Calculations on Ir in an interstitial position (Ir_{i}) in α-aluminum(III) oxide in R-3c, No. 167 (charge 0, spin 1/2, about C1 symmetry, nucleus: O with 3 Al at 1.81 to 1.98 Å and 1 Ir at 2.05 Å, 2.05 Å from the atom with the most spin) with DFT-HSE06 (remark: this charge is never the stable one) yield an isotropic part of the ¹⁷O hyperfine tensor of -27.0 MHz, an A_dip(¹⁷O) (A∥ = A_iso + 2A_dip) of -10.0 MHz, a C_Q(¹⁷O) of 2.71 MHz, an EFG asymmetry parameter η of 0.83, a spin density integrated over the atom's Voronoi cell of 0.062 electrons and a net s-electron spin within the atom's projector augmented-wave sphere of 0.003 electrons. With DFT-r2SCAN, we obtain for Sc on Be's site in wurtzite BeO in P63mc (remark: the spin is unsure) a Sc local moment for q = -1 (PAW sphere) of 1.21 μB and a Sc local moment for q = -2 (PAW sphere) of 0.61 μB. Calculations on La on Hf's site next to Y on Zr's site in HfZrO4 in Pc (polar orthorhombic phase, Hf and Zr in alternate (001) planes, charge -1, spin 1/2, about C1 symmetry, nucleus: La with 8 O at 2.22 to 3.07 Å, part of the defect, 4.71 Å from the atom with the most spin) with PBEsol on HSE06 geometries (remark: this charge is never the stable one; the defect's images may have set the spin's place) yield a spin density integrated over the atom's Voronoi cell of 0.013 electrons. Calculations on Ir(Me-amd)(CO)2 + H → Ir(CH3NC(CH3)NCH2)(CO)2 + H2 in the gas phase (Me-amd: N,N'-dimethylacetamidinate) with transition-state theory with Eckart tunneling on PW6B95-D3(BJ)//ωB97X-D3(BJ) (remark: not checked against measurements) yield a log10 of the high-pressure-limit rate constant (cm³ molecule⁻¹ s⁻¹) at 100 °C of -11.3, a log10 of the high-pressure-limit rate constant (cm³ molecule⁻¹ s⁻¹) at 200 °C of -11.2, a log10 of the high-pressure-limit rate constant (cm³ molecule⁻¹ s⁻¹) at 300 °C of -11.1 and a log10 of the high-pressure-limit rate constant (cm³ molecule⁻¹ s⁻¹) at 400 °C of -10.9. With r2SCAN+rVV10, we obtain for 3-atom bismuth cluster on the (111) surface of aluminum (most stable flat-lying geometry) a smallest Bi-Bi separation within the cluster of 3.15 Å, a shortest bond length to surface Al of 2.78 Å, a Hirshfeld-partitioned net spin moment on the supported cluster of 0.0 μB and an energy to detach the cluster from the support with its shape held frozen (positive if bound) of 6.16 eV. With DFT-r2SCAN, we obtain for Ti on Mo's site in MoC in P-6m2 a QTAIM atomic charge q(Ti) of 1.65 e, a μ(Ti) of 0 μB, a relaxation volume of 0.2 Å³, a d_min(Ti-C) of 2.22 Å and a d_min(Ti-Mo) of 2.80 Å. Calculations on a F–F defect pair (FO–FO) in cubic yttrium sesquioxide (charge +1, spin 1/2, about C1 symmetry, nucleus: F with 4 Y at 2.28 to 2.49 Å, part of the defect, 2.32 Å from the atom with the most spin) with r2SCAN on HSE06 geometries (remark: this charge is never the stable one) yield a spin density integrated over the atom's Voronoi cell of 0.091 electrons. Calculations on gaseous W(CO)5(SMe2) (name: pentacarbonyl(dimethyl sulfide)tungsten) with G0W0@ωB97X-D3(BJ)//ωB97X-D3(BJ) (remark: not checked against measurements) yield an E_B of occupied level 19 (numbered from the HOMO, degenerate levels grouped) of 17.9 eV, an E_B of occupied level 20 (numbered from the HOMO, degenerate levels grouped) of 18.4 eV, an E_B of occupied level 21 (numbered from the HOMO, degenerate levels grouped) of 18.9 eV, an E_B of occupied level 22 (numbered from the HOMO, degenerate levels grouped) of 20.6 eV, an E_B of occupied level 23 (numbered from the HOMO, degenerate levels grouped) of 23.7 eV and an E_B of occupied level 24 (numbered from the HOMO, degenerate levels grouped) of 26.0 eV. With LC-ωPBE-D3(BJ)/SMD//B3LYP-D4, we obtain for Sc-N bond breaking by acid hydrolysis (H3O⁺, aqueous) in the Sc(OH)F(H2O)-NHSc(OH)2(H2O) cluster model of ScN (hydrolysis in 1 M etchant with 3 extra explicit solvent waters) (remark: this method missed its lab check; the metal has fewer neighbors than in many solids, so may react far more easily than its film; the metal may hold too few waters; ωB97M-V's barriers on metals are below measured ones; forms with a further bridge, which can be much lower, were left out) a Gibbs free energy barrier at 25 °C (largest rise from the reactants or any preceding minimum) of 55.1 kJ/mol and a log10 of the reaction rate per bond in 1/s from the Eyring equation at 25 °C with 1 M etchant of 3.1. Calculations on interstitial F in amorphous Ga-Zn oxide (Ga:Zn = 1:1) (charge -1, as a fluoride ion, with F bonded to Zn at 1.94 Å, Zn at 1.99 Å) with DFT-r2SCAN (remark: a learned potential made the glass) yield a highest defect-mode frequency in the harmonic, fixed-host approximation of 459 1/cm and a net charge on that F (Bader partitioning) of -0.80 e. Calculations on a Zn atom (bonded to 4 O; 3.71 Å from the defect) at an O vacancy (charge +2; the missing O was bonded to 1 Ga and 3 Zn; nearest metals Zn at 2.3 Å, Zn at 2.5 Å, Zn at 2.6 Å, Ga at 2.8 Å and Zn at 3.2 Å) in amorphous In-Ga-Zn oxide (In:Ga:Zn = 1:3:6) with DFT-r2SCAN (remark: such values missed their lab check; a learned potential made the glass; includes a lasting rearrangement of the glass) yield a ⁶⁷Zn quadrupole coupling constant (C_Q) of -17.4 MHz and an EFG asymmetry parameter η of 0.67. With HSE06//r2SCAN+rVV10, we obtain for an isolated In adatom on the clean p(2×2) buckled-dimer Ge(100) surface (remark: the same calculation in r2SCAN+rVV10 missed its lab check on barriers; may depend on the cell and k-mesh) a ΔE_hop, easy direction of 0.172 eV and a ΔE_hop, second easiest direction of 0.248 eV. Calculations on gaseous C(OH)2 (name: dihydroxocarbon) with binary-encounter-Bethe (BEB) theory on Hartree-Fock orbitals with an ωB97M-V threshold (remark: this method missed its lab check) yield a peak value of the total electron ionisation cross-section Q_ion of 5.18 Å². Calculations on the reaction SiH4(g) → SiH3* + H* (dissociative adsorption; SiH3 goes to the Sb atom and H to the Al atom) at two bonded surface atoms (bare Al and bare Sb) on clean (110) surface of AlSb (cell cross-section 1.61 nm² parallel to the surface) with ωB97M-V//r2SCAN+rVV10 (remark: r2SCAN+rVV10 missed its lab check on barriers) yield an E_a from the adsorbed state of 1.28 eV, a TS energy vs. separated reactants of 0.84 eV, a reverse activation energy of 1.52 eV and an overall activation energy, largest rise from any state to a later one of 1.28 eV. With HISS, we obtain for regular Si-Si bond + F, near the SiO2/Si0.25Ge0.75(001) interface (Si0.25Ge0.75 relaxed) (within Si0.25Ge0.75, 0.7 Å from interface no. 2) (remark: one site in one model; the passivant doesn't stay bonded at the defect; the defect moves or rebonds away from this site; the same calculation in HSE06 missed its lab check) a +1/-1 CTL relative to the Si0.25Ge0.75 VBM of 0.39 eV. Calculations on an H atom (of a hydroxyl; nearest O at 0.994 and 3.28 Å; its O has Ga at 1.91 Å (which has 4 O), Zn at 1.93 Å (3 O); H at 1.54 Å) at two interstitial H from a split H2 (charge 0; as one H on metal and a hydroxyl; the metals nearest to either H are Zn at 1.6 Å, Ga at 2.5 Å, Zn at 2.5 Å, Ga at 3.2 Å and In at 3.7 Å) in low-density a-InGaZnO4 model with ρ = 4.75 g·cm⁻³ with LAK on r2SCAN geometries (remark: such values missed their lab check, which had only other elements; a learned potential made the glass) yield a ²H quadrupolar coupling constant (C_Q) of 0.216 MHz and an EFG asymmetry parameter η of 0.07. With RPBE//rev-vdW-DF2, we obtain for the reaction Ru(dmbd)(CO)3* → Ru(CO)3* + dmbd* on Al-terminated RuAl(100) precovered with 1.2 dmbd per nm² (1.61 nm² cell, dmbd: 2,3-dimethylbutadiene) (remark: it binds differently on the clean surface; the clean surface's value is doubtful) a change in apparent activation energy relative to the clean surface, both measured from the gas phase of 0.30 eV. Calculations on an Al–In defect pair (AlHf–InHf) in monoclinic hafnium(IV) oxide in P21/c, No. 14 (charge -1, spin 1/2, about C1 symmetry, nucleus: Hf with 7 O at 2.03 to 2.29 Å, 2.13 Å from the atom with the most spin) with PBEsol on HSE06 geometries (remark: this charge is never the stable one; the isotropic part lacks core polarization) yield an isotropic component of the ¹⁷⁷Hf hyperfine tensor of -17.9 MHz and a dipolar ¹⁷⁷Hf hyperfine coupling constant T (A∥ = a_iso + 2T) of 0.76 MHz. Calculations on subsurface O_i in Rh(100) (O areal density 1.7 nm⁻², energetically preferred site between 2.15 and 4.3 Å deep) with rev-vdW-DF2 (remark: this method missed its lab check on pure metals) yield an absorption energy (O referenced to gas-phase H2O − H2, negative = exothermic) of 3.47 eV and a ΔE vs. O(ads) of 3.28 eV. Calculations on the reaction O-H* + SiH2Cl2 → O-SiH2Cl* + HCl (first ligand exchange) on hydroxylated anatase TiO2(001) (4.7 terminal OH nm⁻²) (cell cross-section 1.28 nm² parallel to the surface) with RPBE//r2SCAN+rVV10 (remark: not checked against measurements; other bonds change too) yield an energy change on going from the separated reactants to the separated products of 0.47 eV. With r2SCAN+rVV10, we obtain for a cluster of 4 Pd atoms on a single layer of 1T-HfS2 (minimum-energy piled-up or vertical arrangement) a smallest Pd-Pd separation within the cluster of 2.61 Å, a shortest bond length to surface S of 2.28 Å, a net atomic charge summed over the cluster, Bader method of 0.09 e, a Hirshfeld-partitioned net spin moment on the supported cluster of 0.0 μB and an energy to detach the cluster from the support with its shape held frozen (positive if bound) of 5.52 eV. Calculations on the first intermediate in the aqueous cleavage of the Ge-N bond of Ge(OH)3-NHGeH3 (a cluster model of germanium oxynitride) by H2O2 (keeping its O-O bond) (3 further explicit waters, etchant at 1 mol/L, associative path; at this point: adduct) with B3LYP-D4/C-PCM yield an interatomic distance r(Ge-N) for the bond to the departing group of 2.049 Å. With G0W0@ωB97X-D3(BJ)//ωB97X-D3(BJ), we obtain for gaseous VMe2 (name: dimethylvanadium) (remark: not checked against measurements) an E_B of occupied level 1 (numbered from the HOMO, degenerate levels grouped) of 7.9 eV, an E_B of occupied level 2 (numbered from the HOMO, degenerate levels grouped) of 8.2 eV, an E_B of occupied level 3 (numbered from the HOMO, degenerate levels grouped) of 8.3 eV, an E_B of occupied level 4 (numbered from the HOMO, degenerate levels grouped) of 8.9 eV, an E_B of occupied level 5 (numbered from the HOMO, degenerate levels grouped) of 9.1 eV and an E_B of occupied level 6 (numbered from the HOMO, degenerate levels grouped) of 9.8 eV. Calculations on the reaction N-SiHCl2* + NH2 → N-SiHCl(NH2)* + Cl (ligand's substitution by a radical; following N-H* + SiHCl3 → N-SiHCl2* + HCl; the grafted Si is bonded to one NH of the surface) on β-Si3N4(0001) with 6.0 NH2 and 6.0 NH per nm² (1.50 nm² cell) with HSE06-D3(BJ)//r2SCAN+rVV10 with a CCSD(T) cluster correction (remark: not checked against measurements; a barrierless path may exist; a higher saddle may lie on the way; a lower path may exist) yield a TS energy vs. separated reactants of 0.30 eV. Calculations on an O atom (neighbours Ga at 1.85 Å (which has 4 O), Ga at 1.88 Å (4 O), Zn at 1.96 Å (5 O), In at 2.52 Å (6 O)) in amorphous In-Ga-Zn oxide (In:Ga:Zn = 3:2:1) (defect-free, quenched sample 3, 1 eV broadening, energy scale calibrated to ZnO's measured peak) with r2SCAN with half a core hole (remark: not checked against measurements; a learned potential made the glass) yield an O K-edge XAS peak cross-section (1st of 2 peaks) of 1.08 Mb and a σ_peak (O K-edge, 2nd of 2 peaks) of 1.21 Mb. With HSE06 on r2SCAN geometries, we obtain for an In atom (bonded to 5 O; 2.61 Å from the defect) at an O vacancy with two H 3.6 and 3.9 Å away (charge +2; as one H on metal and a hydroxyl; the missing O was bonded to 1 In and 3 Zn; the metals nearest to the vacant site are Zn at 1.7 Å, Zn at 2.2 Å, Zn at 2.2 Å, In at 2.5 Å and Zn at 3.0 Å) in amorphous phase of In-Ga-Zn-O with 2:1:3 cation stoichiometry (remark: such values missed their lab check, which had only other elements; a learned potential made the glass) a quadrupole coupling constant C_Q of ¹¹⁵In of -232 MHz. With rev-vdW-DF2//r2SCAN+rVV10, we obtain for the reaction Si-H* + Cu(acac)2 → Si-Cu(acac)* + Hacac (ligand exchange on a hydrogen-ended surface) on H-saturated Si(100)-(2×1) dimer surface, one H per dimer atom (cell cross-section 1.18 nm² parallel to the surface) (remark: not checked against measurements; crowded by its periodic images) an E_a from the adsorbed state of 1.09 eV, a TS energy vs. separated reactants of 0.42 eV, a ΔE‡_rev (adsorbed products) of 0.90 eV and an E_a,overall incl. desorption (largest energy increase from any state to a later one) of 1.09 eV. With HISS, we obtain for Y on the Zr site (YZr) in zircon (ZrSiO4) (spin magnetic moments of 1 and 0 μB in charge states 0 and -1, respectively) (remark: from an extrapolated curve; such values missed their lab check) a ΔE_rel at q = 0, initial geometry q = -1 of 1.50 eV and a Huang–Rhys factor in charge state 0, starting from the geometry of charge state -1 of 38. Calculations on the gas-phase ScBr3···In(CH3)3 adduct formed prior to ligand exchange to Sc(CH3)Br2 and In(CH3)2Br (calculated as a singlet) with PBE0-D3(BJ)//ωB97X-D3(BJ) (remark: not checked against measurements) yield an enthalpy at 298 K with respect to the infinitely separated reactants of -91.7 kJ/mol. Calculations on Hf diffusing by the vacancy mechanism in cubic gold dialuminide in Fm-3m, No. 225 (substitutional on the Al site, paired with V_Al) with DFT-r2SCAN yield a Q_B(Hf, TS) from Bader charge analysis of 1.56 e, a Hf magnetic moment at the saddle point of 0 μB, a transition-state relaxation volume of 3.0 Å³, a shortest Hf–Al separation in the transition-state geometry of 2.78 Å and a shortest Hf–Au separation in the transition-state geometry of 2.79 Å. With PBE0-D3(BJ)/SMD//B3LYP-D4, we obtain for the Si–N bond-breaking reaction of Si(NH2)2(OH)-N(SiH3)2 (a cluster representing silicon nitride) with HF and HCl in water (associative mechanism, 3 additional explicit waters, preformed etchant complex at 1 mol/L) (remark: this method missed its lab check) a G(reactant complex) − G(separated reactants) at 25 °C of -29.2 kJ/mol, a relative Gibbs energy of TS1 (Si-F bond forming and H transfer, 25 °C, separated reactants taken as zero) of -5.9 kJ/mol, a relative Gibbs energy of intermediate 1 (adduct, 25 °C, separated reactants = 0) of -41.0 kJ/mol, a G(INT2, adduct) − G(separated reactants) at 25 °C of -91.8 kJ/mol, a free energy of the Si–O bond-forming transition state TS3 relative to the isolated reactants at 25 °C of -76.1 kJ/mol and a Gibbs free energy of the third intermediate (adduct) relative to the separated reactants at 25 °C of -93.5 kJ/mol. Calculations on the reaction O-AlMe2* + tBuOH → O-AlMe(OtBu)* + CH4 (co-reactant's ligand exchange; following O-H* + AlMe3 → O-AlMe2* + CH4; the grafted Al is bonded to one O and one OH of the surface) on α-cristobalite SiO2(101) with 4.9 single silanols per nm² (1.63 nm² cell) with r2SCAN+rVV10 (remark: not checked against measurements) yield a reactant adsorption energy (negative if bound) of -1.18 eV, a final-state energy with the by-product desorbed, referenced to the isolated reactants of -1.18 eV, a net energy change from isolated reactants to isolated products at the most favorable site examined of -2.03 eV, an energy of reaction with all products still adsorbed, relative to the isolated reactants of -1.49 eV and an energy cost of releasing the product molecule from the surface into the gas phase of 0.31 eV.